Compound; System; Theory; Remark; Result
S adsorbed on clean Au(100), coverage 8.9 nm⁻²; reaction S(g) → S(surface), surface unit cell of 1.34 nm²; rev-vdW-DF2//r2SCAN+rVV10; "r2SCAN+rVV10 missed its lab check; a rebuilt layer, which a real surface needn't reach"; ΔE_r averaged over coverage from 0 to this value -3.46 eV
initially adsorbate-free hexagonal La2O3(0001) bearing 11.6 adsorbed HF per nm²; reaction HF(g) → HF(surface, split or whole), surface unit cell of 1.20 nm²; rev-vdW-DF2//r2SCAN+rVV10; "not checked against measurements; a rebuilt layer, which a real surface needn't reach"; "ΔE_r averaged over coverage from 0 to this value -2.04 eV; average reaction energy from 7.5 per nm² to this coverage -1.41 eV"